Calculated properties

When TaSiC₂ in R3m is calculated with PET-OMAD-S (machine-learned potential) (remark: without LO-TO splitting), the highest zone-center phonon is 755 cm⁻¹.
We ran DFT (PBEsol) on B2 ZnAu in Pm-3m (at 10 GPa) (remark: without LO-TO splitting) and found that its highest zone-center phonon is 171 cm⁻¹.